DFT results

When rhombohedral TiTa4 (R-3m, no. 166) (under biaxial strain of -3.6% in the (0001) plane, other dimensions fixed) is calculated with EAM (force field), the softest optical mode frequency at q = 0 (negative if unstable) is 111.6 1/cm.
When orthorhombic Rh3Zn5 (Cmmm, no. 65) is calculated with GGA-PBEsol, the softest optical mode frequency at q = 0 (negative if unstable) is 64.41 1/cm.
We ran PET-OMat-S (machine-learned potential) on tetragonal Hf3TaC4 (I4/mmm, no. 139) and found that its softest optical mode frequency at q = 0 (negative if unstable) is 144.1 1/cm.
When rhombohedral molybdenum(IV) selenide (R-3m, no. 166) is calculated with rVV10, the softest optical mode frequency at q = 0 (negative if unstable) is 145.1 1/cm.
We ran GGA-PBEsol on rhombohedral Cu3VS3Se (R3m, no. 160) (-0.75% [11-20] uniaxial strain) and found that its softest optical mode frequency at q = 0 (negative if unstable) is 88.00 1/cm, its relative permittivity εr (electronic contribution, averaged over directions) is 7.941 and its zero-frequency electronic refractive index (directional average) is 2.818.
We ran rVV10 on Mo3SSe3Te2 (P3m1) and found that its softest optical mode frequency at q = 0 (negative if unstable) is 12.45 1/cm.
We ran HSE on tetragonal MgY2Sc (P4/mmm, no. 123) and found that its softest optical mode frequency at q = 0 (negative if unstable) is 93.48 1/cm.
When YCoAl5 (P4/mmm) (+1% uniaxial strain along [100]) is calculated with GGA-PBEsol, the softest optical mode frequency at q = 0 (negative if unstable) is 156.8 1/cm.